DFT results

With OFR2, we obtain for a neutral Mo vacancy (V_Mo) in tetragonal TaWMo2 (space group P4/mmm) (supercell size: 32 atoms, reference: pure elements) (remark: doubtful: it includes the strain energy of another functional's geometry) a formation energy of 3.87 eV.